{"formula": "monoclinic NiAu2Ag", "sg": "#8", "xc": "AM05", "remark": "doubtful: it includes the strain energy of another functional's geometry", "formation energy [eV/atom]": 0.10}
{"formula": "cubic TaRhCoCu", "sg": "#216", "xc": "hybrid DFT (HSE06)", "volume [Å³/atom]": 13.2}
{"formula": "Hf3ZrMo2N6", "sg": "P-6m2", "xc": "DFT (r2SCAN)", "remark": "doubtful", "resistivity from phonons at 300 K (in the basal plane) [μΩ cm]": 194.2, "resistivity from phonons at 300 K (along c) [μΩ cm]": 218.7, "electron-phonon coupling constant λ": 1.623, "electrons' mean free path at 300 K [nm]": 1.284}
{"formula": "In2PtAg", "sg": "P4/mmm", "xc": "rev-vdW-DF2", "remark": "doubtful", "mean Fermi velocity [10⁵ m/s]": 10.24}